At the r2SCAN meta-GGA level, CoRhIr [Imm2] shows a size of the spin moment per cobalt atom with spin-orbit interaction included of 1.95 Bohr magnetons and a net spin moment μS from a spin-orbit calculation of 2.02 μB per formula unit.
According to r2SCAN+rVV10, K₃UV₂Se₆ [C2/m] has a size of the spin moment per uranium atom with spin-orbit interaction included of 1.74 Bohr magnetons, a size of the spin moment per vanadium atom with spin-orbit interaction included of 2.34 Bohr magnetons and a net spin moment μS from a spin-orbit calculation of 6.91 μB per formula unit.
At the r2SCAN meta-GGA level, Gd2ReB6 [Pbam] shows a size of the spin moment per gadolinium atom with spin-orbit interaction included of 6.94 Bohr magnetons, a size of the spin moment per rhenium atom with spin-orbit interaction included of 0.14 Bohr magnetons and a net spin moment μS from a spin-orbit calculation of 13.88 μB per formula unit.
At the r2SCAN meta-GGA level, BaCoAm₂S₅ [I4/mcm] shows a size of the spin moment per cobalt atom with spin-orbit interaction included of 2.28 Bohr magnetons, a size of the spin moment per americium atom with spin-orbit interaction included of 5.68 Bohr magnetons, a size of the spin moment per sulfur atom with spin-orbit interaction included of 0.15 Bohr magnetons and a net spin moment μS from a spin-orbit calculation of 8.70 μB per formula unit.
At the r2SCAN+U level, Gd₂MnSbO₇ [Imma] shows a size of the spin moment per gadolinium atom with spin-orbit interaction included of 6.81 Bohr magnetons, a size of the spin moment per manganese atom with spin-orbit interaction included of 3.44 Bohr magnetons and a net spin moment μS from a spin-orbit calculation of 10.97 μB per formula unit.
At the r2SCAN meta-GGA level, UAm6O12 [R-3] shows a size of the spin moment per uranium atom with spin-orbit interaction included of 0.88 Bohr magnetons, a size of the spin moment per americium atom with spin-orbit interaction included of 5.05 Bohr magnetons and a net spin moment μS from a spin-orbit calculation of 34.94 μB per formula unit.
At the r2SCAN+rVV10 level, Na2PaPo3 [C2/m] shows a size of the spin moment per protactinium atom with spin-orbit interaction included of 1.04 Bohr magnetons.
According to r2SCAN+rVV10, NaPuBr4 [C2/m] has a size of the spin moment per plutonium atom with spin-orbit interaction included of 4.61 Bohr magnetons.